Computed values

HfZrTiSSe$_5$ (P1) by optB88-vdW → V/N 24.4 Å^3/atom
MgZn$_7$Ge$_4$ (P$\bar{4}$3m) by PBEsol → V/N 17.9 Å^3/atom